DFT results

S [Cmcm], at 1.5 GPa | TASK | harmonic mean of the directional hole effective masses 1.216 m0